Simulation summary

crystal  space group  measured  method  result
NiOsSb4  P21/c  -  r2SCAN meta-GGA  ρ 9.37 g/cm^3; E_hull (compound itself excluded from the hull) 56 meV atom⁻¹; cohesive energy 3.91 eV atom⁻¹; electronic DOS g(E_F) 0.10 per eV per atom
YbHCl  P4/nmm  density 6.875 g/cm³ (PbFCl type (matlockite), single crystal, X-ray density, single-crystal X-ray diffraction)  r2SCAN meta-GGA  ρ 7.17 g/cm^3; E_hull (compound itself excluded from the hull) -28 meV atom⁻¹; cohesive energy 3.58 eV atom⁻¹
CsBrF  I4/mmm  -  r2SCAN+rVV10  ρ 4.31 g/cm^3; E_hull (compound itself excluded from the hull) -20 meV atom⁻¹; cohesive energy 3.05 eV atom⁻¹
SrAu2Al  P6_3/mmc  -  r2SCAN+rVV10  ρ 9.09 g/cm^3; E_hull (compound itself excluded from the hull) 45 meV atom⁻¹; cohesive energy 3.99 eV atom⁻¹; electronic DOS g(E_F) 0.43 per eV per atom
Mg5Ga2Pb  I4/mcm  -  r2SCAN meta-GGA  ρ 4.41 g/cm^3; E_hull (compound itself excluded from the hull) 44 meV atom⁻¹; cohesive energy 2.25 eV atom⁻¹; electronic DOS g(E_F) 0.28 per eV per atom
PtGe  P6_3/mmc  -  r2SCAN meta-GGA  ρ 12.98 g/cm^3; E_hull (compound itself excluded from the hull) 33 meV atom⁻¹; cohesive energy 5.22 eV atom⁻¹; electronic DOS g(E_F) 0.41 per eV per atom
MoInSi2  P4/mmm  -  r2SCAN+rVV10  ρ 6.75 g/cm^3; E_hull (compound itself excluded from the hull) 152 meV atom⁻¹; cohesive energy 4.79 eV atom⁻¹; electronic DOS g(E_F) 0.17 per eV per atom
InSnSeCl  Pmn2_1  -  vdW-DF3-opt2  ρ 5.21 g/cm^3
CaY2Te3  Immm  -  r2SCAN+rVV10  ρ 5.62 g/cm^3; E_hull (compound itself excluded from the hull) 36 meV atom⁻¹; cohesive energy 4.73 eV atom⁻¹; electronic DOS g(E_F) 0.43 per eV per atom
ZrS3  P2_1/m  density 3.66 g/cm³ (monoclinic, 298 K)  r2SCAN+rVV10  ρ 3.72 g/cm^3; E_hull (compound itself excluded from the hull) -92 meV atom⁻¹; cohesive energy 5.24 eV atom⁻¹
VReO6  R3  -  r2SCAN meta-GGA  ρ 5.68 g/cm^3; E_hull (compound itself excluded from the hull) 19 meV atom⁻¹; cohesive energy 5.64 eV atom⁻¹
Li3Pd2H2F  I4/mmm  -  r2SCAN meta-GGA  ρ 5.45 g/cm^3; E_hull (compound itself excluded from the hull) 101 meV atom⁻¹; cohesive energy 3.31 eV atom⁻¹; electronic DOS g(E_F) 0.34 per eV per atom
Er3CuSiS7  P6_3  density 5.785 g/cm³ (hexagonal, calculated from X-ray cell)  r2SCAN meta-GGA  ρ 5.78 g/cm^3; E_hull (compound itself excluded from the hull) -15 meV atom⁻¹
TlVO2F2  Amm2  -  r2SCAN meta-GGA  ρ 6.02 g/cm^3; E_hull (compound itself excluded from the hull) 22 meV atom⁻¹; cohesive energy 4.81 eV atom⁻¹
paraelectric LiTaO3  -  LiTaO3 (trigonal, R3c): density 7.45 g/cm³ (single crystal, 298 K)  r2SCAN+rVV10  ρ 7.45 g/cm^3; E_hull (compound itself excluded from the hull) 18 meV atom⁻¹; cohesive energy 6.67 eV atom⁻¹
As2S3  C2  As2S3 (orpiment, monoclinic, P21/c): density 3.46 g/cm³  r2SCAN+D4  ρ 3.35 g/cm^3